| Compound | Symmetry | Case | Theory | Remark | Surface energy σ [J m⁻²] | measured |
|---|---|---|---|---|---|---|
| BiAlB2O6(22-1) slab | C2 | - | r2SCAN+rVV10 | - | 1.04 | - |
| Nb4TaC4(10-1) slab | Cm | - | r2SCAN | - | 2.09 | - |
| Zr2O(11-21) slab | P312 | - | r2SCAN+rVV10 | - | 2.06 | - |
| TaBeZn | Imma | (121) surface | r2SCAN | - | 2.45 | - |
| Al24Ga7BiN32(110) slab | Cm | - | r2SCAN | - | 1.86 | - |
| AlCa3Na3Sb4(21-31) slab | P63mc | - | r2SCAN+rVV10 | - | 0.64 | - |
| Pt3Zr7(10-11) slab | P63mc | - | r2SCAN | - | 1.78 | - |
| HgAsO3 | P-31m | (20-21) surface | r2SCAN | - | 0.57 | - |
| In7LuLa24O48(021) slab | Cm | - | r2SCAN | - | 0.80 | - |
| Nb4C3 | R-3m | (0001) surface | r2SCAN | - | 2.34 | - |
| Nb4Ga2C | F-43m | (111) surface | r2SCAN | - | 2.17 | - |
| BeNi3Ti2(10-12) slab | P63/mmc | - | r2SCAN | - | 2.33 | - |
| Au(NO2)(NO3)4 | P21/c | (10-1) surface | r2SCAN+rVV10 | - | 0.25 | - |
| TaWB | Cmcm | (111) surface | r2SCAN | - | 2.94 | - |
| FeMn3Si4(10-11) slab | R3 | - | r2SCAN | - | 1.83 | - |
| Cu3Ga | Pmmn | (001) surface | r2SCAN | - | 1.20 | - |
| Lu2Te5O13(001) slab | P-1 | - | r2SCAN+D4 | - | 0.35 | - |
| MgAl2O4 spinel | Fd-3m | (100) surface, another cut | r2SCAN | may be polar | 2.47 | MgAl2O4 (spinel, Fd-3m): mean surface energy = 1.8 J/m² (surface enthalpy, average over faces, derived indirectly, oxide melt solution calorimetry) |
| Pb2GeTeSe2(11-20) slab | P3m1 | - | r2SCAN+rVV10 | - | 0.48 | - |
| cubic Laves phase Ni2Hf(311) slab | - | spin-unpolarized | PBEsol | - | 2.40 | - |
| Ga5Y9S21(11-20) slab | R3 | - | r2SCAN | - | 0.61 | - |
| β-Ti3Au | Pm-3n | (111) surface | r2SCAN | - | 2.18 | - |
| Ba4Ge2Te5Se3(01-1) slab | P1 | - | r2SCAN+rVV10 | - | 0.31 | - |
| CdMg4Se5(10-10) slab | P3m1 | - | r2SCAN+rVV10 | - | 0.56 | - |
| IrMoTa2(100) slab | P42/mmc | - | r2SCAN | - | 2.78 | - |
| Zn2PtMn(001) slab | Pmmn | - | r2SCAN | - | 1.20 | - |
| ScKS2(10-11) slab | R-3m | - | r2SCAN | - | 0.55 | - |
| BPS4 | I222 | (011) surface | r2SCAN+rVV10 | - | 0.12 | - |
| Rb3BP2(22-1) slab | C2/c | - | r2SCAN+rVV10 | - | 0.32 | - |
| Ti4VO8 | P1 | (1-10) surface | r2SCAN+U+rVV10 | may be polar | 1.07 | - |
| cadmium pyroantimonate(211) slab | Fd-3m | - | r2SCAN | - | 1.82 | - |
| gold(111) slab | - | - | RPBE | - | 0.54 | Au (Fm-3m): mean surface energy = 1.4 J/m² (solid-vapor) |